DFT results

At the RPBE on rescaled r2SCAN geometries level, (110) cleavage with Al replacing Ni atoms at the fracture plane in cubic NiAl (nickel monoaluminide) [Pm-3m, no. 221] (2.16 Al per nm² (1 per 4 primitive surface cells), neutral cell, cut between atomic planes 2.02 Å apart, Ni and Al outermost on both faces) (remark: not checked against measurements) shows a relaxed ΔW_sep per Al atom (bulk-to-surface E_seg, negative if embrittling) of -1.13 eV, a relative change in relaxed cleavage energy compared with the pristine crystal of -13.1 % and a relaxed work of separation W_sep (both surfaces combined) of 2.50 J/m^2.